DFT results

| Crystal | System | Method | Remark | Result |
|---|---|---|---|---|
| dissociation of adsorbed H2 into 2 H adatoms on Mo(110) with PF3 preadsorbed at 3.6 nm⁻² | 1.12 nm² surface supercell | RPBE//rev-vdW-DF2 | - | reverse reaction barrier with respect to separately adsorbed products 1.05 eV |
| reaction HI* → H* + I* on Ru(0001) precovered with 2.5 acac per nm² | 1.59 nm² cell, acac: acetylacetonate | r2SCAN+rVV10//rev-vdW-DF2 | the same calculation in rev-vdW-DF2 missed its lab check on clean surfaces' barriers; the layer rearranges into a higher form than its reference, and a lower one may exist; a lower path, on which other bonds change too, may exist; the saddle is mainly another motion than the bond's breaking | reverse reaction barrier with respect to separately adsorbed products 2.98 eV |
| SiH3Cl(ads) → SiH2Cl(ads) + H(ads) on iPr-dad-precovered (0.6 nm⁻²) Co/Si-terminated CoSi(100) | 1.56 nm² cell, iPr-dad: 1,4-diisopropyl-1,4-diazabutadiene | rev-vdW-DF2 | this method missed its lab check on clean surfaces' barriers | reverse reaction barrier with respect to separately adsorbed products 0.64 eV; saddle-point energy with respect to the gaseous reactant -1.41 eV |